1. ordered Nb$_3$In$_{0.5}$Ga$_{0.5}$ (Pm$\bar{3}$, #200), with the lattice vectors of Nb$_6$InSn: DFT (PBEsol) D(E) averaged from about 0.2 eV below to about 0.2 eV above E$_F$ 1.527 states/eV per atom
2. CaNi5 (P6/mmm): DFT (PBEsol) D(E) averaged from about 0.2 eV below to about 0.2 eV above E$_F$ 1.222 states/eV per atom, spin polarization P close to the Fermi level -48.73 %, largest atomic spin magnetic moment 0.476 Bohr magnetons
3. hafnium tantalum niobium carbide HfTaNbC$_3$ (P3m1, #156), -3% uniaxial deformation along [0001]: DFT (PBEsol) D(E) averaged from about 0.2 eV below to about 0.2 eV above E$_F$ 0.264 states/eV per atom
4. AlFeNSb (P3m1, #156): r2SCAN meta-GGA D(E) averaged from about 0.2 eV below to about 0.2 eV above E$_F$ 0.533 states/eV per atom, mean carrier speed at the Fermi energy 5.383 10⁵ m/s
5. rock-salt HfN (Fm-3m): r2SCAN+rVV10 D(E) averaged from about 0.2 eV below to about 0.2 eV above E$_F$ 0.293 states/eV per atom, mean carrier speed at the Fermi energy 11.27 10⁵ m/s
6. CoAg2Cu2 (R3m), +1.5% biaxial strain in the (0001) plane, other dimensions held: DFT (PBEsol) D(E) averaged from about 0.2 eV below to about 0.2 eV above E$_F$ 0.638 states/eV per atom, spin polarization P close to the Fermi level -52.88 %, largest atomic spin magnetic moment 1.688 Bohr magnetons, ⟨σ$_∥$⟩ (tension positive) 4.870 GPa
7. δ-Ni$_3$Sb: DFT (PBEsol) D(E) averaged from about 0.2 eV below to about 0.2 eV above E$_F$ 0.717 states/eV per atom
8. intermetallic Hf$_2$ZrV (Imm2, #44), (001) biaxial strain, ε = +1%: DFT (PBEsol) D(E) averaged from about 0.2 eV below to about 0.2 eV above E$_F$ 1.410 states/eV per atom, mean carrier speed at the Fermi energy 2.396 10⁵ m/s, spin polarization P close to the Fermi level -32.19 %, largest atomic spin magnetic moment 2.053 Bohr magnetons
9. SbB3N4 (P-6m2): rev-vdW-DF2 D(E) averaged from about 0.2 eV below to about 0.2 eV above E$_F$ 0.300 states/eV per atom
10. Pb$_3$GeSn$_2$ (Imm2, #44): PBE+D3(BJ) D(E) averaged from about 0.2 eV below to about 0.2 eV above E$_F$ 0.181 states/eV per atom
11. hafnium niobium sulfide HfNbS$_4$, nanosheet, biaxial strain ε$_∥$ = +1%: DFT-LDA D(E) averaged from about 0.2 eV below to about 0.2 eV above E$_F$ 0.394 states/eV per atom, strain energy per atom 2.244 meV per atom, mean in-plane 2D stress (positive = tensile) 1.065 N/m
12. C15 Pd$_2$Ca: DFT (PBEsol) D(E) averaged from about 0.2 eV below to about 0.2 eV above E$_F$ 0.570 states/eV per atom
13. intermetallic NiCu$_2$Sn (P$\bar{6}$m2, #187): DFT (PBEsol) D(E) averaged from about 0.2 eV below to about 0.2 eV above E$_F$ 0.601 states/eV per atom, mean carrier speed at the Fermi energy 5.650 10⁵ m/s
14. ordered InGa$_{0.5}$Al$_{0.5}$Se$_3$ (R3, #146): DFT (PBE) (remark: doubtful) D(E) averaged from about 0.2 eV below to about 0.2 eV above E$_F$ 0.018 states/eV per atom
15. CsCl-type cobalt monosilicide: r2SCAN meta-GGA D(E) averaged from about 0.2 eV below to about 0.2 eV above E$_F$ 0.335 states/eV per atom, mean carrier speed at the Fermi energy 3.455 10⁵ m/s, spin polarization P close to the Fermi level -45.15 %, largest atomic spin magnetic moment 0.952 Bohr magnetons
16. copper indium hafnium oxide CuInHf$_2$O$_6$ (P4/mmm, #123): LDA+U (remark: doubtful) D(E) averaged from about 0.2 eV below to about 0.2 eV above E$_F$ 0.196 states/eV per atom
17. AgCu4PdSn2 (R3m): r2SCAN meta-GGA D(E) averaged from about 0.2 eV below to about 0.2 eV above E$_F$ 0.261 states/eV per atom
18. ordered Ti$_{0.75}$Hf$_{0.25}$ (P6$_3$/mmc, #194): DFT (PBEsol) D(E) averaged from about 0.2 eV below to about 0.2 eV above E$_F$ 1.071 states/eV per atom
19. rutile tantalum dioxide: revPBE D(E) averaged from about 0.2 eV below to about 0.2 eV above E$_F$ 0.375 states/eV per atom
20. Re3Ir (I4/mmm), -1% biaxial strain in the (001) plane: MS2 D(E) averaged from about 0.2 eV below to about 0.2 eV above E$_F$ 0.720 states/eV per atom, mean carrier speed at the Fermi energy 5.810 10⁵ m/s
21. TaZrCSi (R3m, #160): r2SCAN meta-GGA D(E) averaged from about 0.2 eV below to about 0.2 eV above E$_F$ 0.645 states/eV per atom, mean carrier speed at the Fermi energy 4.026 10⁵ m/s
22. DyPtBi (F-43m): AM05+U D(E) averaged from about 0.2 eV below to about 0.2 eV above E$_F$ 2.551 states/eV per atom, mean carrier speed at the Fermi energy 0.441 10⁵ m/s, spin polarization P close to the Fermi level -94.76 %, largest atomic spin magnetic moment 4.832 Bohr magnetons
23. NaCl-type lanthanum arsenide, (001) biaxial strain, ε = +3%: PBE+SOC (remark: doubtful) D(E) averaged from about 0.2 eV below to about 0.2 eV above E$_F$ 0.082 states/eV per atom
24. VWS₄ (No. 187): LDA (VWN) D(E) averaged from about 0.2 eV below to about 0.2 eV above E$_F$ 0.501 states/eV per atom, spin polarization P close to the Fermi level -10.44 %, largest atomic spin magnetic moment 0.226 Bohr magnetons